DFT results

| Crystal | Case | Theory | Remark | Φ_Bn(P↑) − Φ_Bn(P↓), averaged over both interfaces [eV] | Energy per unit area for upward polarization relative to downward [J m-2] |
|---|---|---|---|---|---|
| RuAl(110)/Pca2_1-Hf₀.₅Zr₀.₅O₂(001)/RuAl(110) heterostructure under short-circuit boundary conditions | 8 cation planes thick, ordered alloy, CsCl-type RuAl strained to fit the film, abrupt single-domain model, polarization counted from cubic fluorite, with 1/2 O added and 1/2 H added for each outermost cation at its top interface | RPBE on r²SCAN+rVV10 geometries | not checked against measurements | 0.08 | -0.33 |